Compound; Space group; System; Theory; Result
ZnAl2; I4/mmm; at 4 GPa; revPBE; "average DOS within approximately ±0.2 eV of the Fermi level 0.366 states/eV per atom; Fermi velocity averaged over the Fermi surface 12.80 10⁵ m/s"
TaZrNbO6; P3m1; -; GGA-PBEsol; average DOS within approximately ±0.2 eV of the Fermi level 0.747 states/eV per atom